1. complexation reaction [SnCl(H2O)3]⁺ + Cl⁻ → [SnCl2(H2O)] + 2 H2O in water: r2SCAN-D4/SMD//B3LYP-D4 with no outer waters (remark: the same calculation in ωB97M-V/SMD missed its lab check; the method's mean absolute error on like measurements is 10.1 log units) common logarithm of the equilibrium binding constant at 25 °C 10.7
2. cubic BAs (F-43m), interstitial Hf, in the lowest form on its migration path: PBEsol (remark: not checked against measurements) relaxation volume of the defect with charge 0 25.9 Å³
3. outward migration of nitrogen at the Si-terminated (112) face of tetragonal MoSi2, 1.2 N/nm², most stable site at 2.15–4.3 Å depth → most stable site at depth ≤ 2.15 Å: RPBE on rescaled rev-vdW-DF2 geometries (remark: not checked against measurements; not the effective barrier, as the route passes a lower minimum that would trap the atom) saddle-point energy relative to the initial site, ZPE not included 0.34 eV
4. 3C-silicon carbide, O–H complex (O_C–H_i), 3C polytype, charge +1, C2v symmetry, local vibrational mode: the 3rd highest of 3: r2SCAN (remark: may lie within the host's longitudinal optical band) mode frequency (harmonic) 1020 1/cm, harmonic vibrational frequency (90-site supercell, single k-point) 1018 1/cm
5. clean monoclinic HfO2(-111) surface, band of the antisymmetric Mo-F stretch of F bonded to Mo (one mode per cell) at the reacting site after the step MoF6 → MoF5* + F*, 1.3 nm² surface cell: rev-vdW-DF2 (remark: other bonds also changed, which the equation doesn't show; the product may have lower forms) mean length of the bonds involved in the stretch 1.858 Å
6. a-SiO2 slab with a surface OH concentration of 4.1 per nm², reaction O-H* + (O)2Ta(NMe2)3* → (O)3Ta(NMe2)2* + HNMe2 (later ligand exchange; following O-H* + Ta(NMe2)5 → O-Ta(NMe2)4* + HNMe2 and then O-H* + O-Ta(NMe2)4* → (O)2Ta(NMe2)3* + HNMe2; the grafted Ta is bonded to two O of the surface), cell area 1.45 nm²: RPBE//r2SCAN+rVV10 (remark: r2SCAN+rVV10 missed its lab check on barriers; a higher saddle may lie on the way; one patch of a glass that a learned potential made) Ea 0.62 eV, ΔE‡_rev (adsorbed products → TS) 0.87 eV, overall ΔE‡ including the desorption step (greatest rise from any state to any that follows it) 0.62 eV
7. amorphous As2Se3, one NH3 molecule: transition-state theory on rev-vdW-DF2 on r2SCAN+rVV10 geometries (remark: not checked against measurements; a learned potential made the glass; uncertain by an order of magnitude or more; a real film may be far more permeable; in some cells one of the path's saddles is unconfirmed, so the barrier may be too low, or a lower path may be missing) log10 P (P in mol m⁻¹ s⁻¹ Pa⁻¹, dilute gas, 200 °C, median of 5 cells) -18.4, log10 P (P in mol m⁻¹ s⁻¹ Pa⁻¹, dilute gas, 400 °C, median of 5 cells) -17.3
8. GaAs (gallium arsenide), Cu–H complex (Cu_Ga–H_i), charge -1, atom: Cu with 1 H at 1.72 Å and 3 As at 2.32 Å, part of the defect: r2SCAN ground-state Bader charge of Cu 0.18 e